First-principles data

| formula | symmetry | case | functional | result |
|---|---|---|---|---|
| PbSi4C3Ge2 | I-4m2 | on the lattice of SnSi4C3Ge2 | GGA-PBE | electronic density of states near the Fermi level (within about 0.2 eV) 0.110 states/eV per atom |
| cubic double perovskite barium iron molybdenum oxide | - | +1.5% uniaxial deformation along [111] | PET-OMat-S (machine-learned potential) | energy relative to the unstrained structure 1.627 meV per atom; applied uniaxial stress (σ > 0 for tension) 2.510 GPa |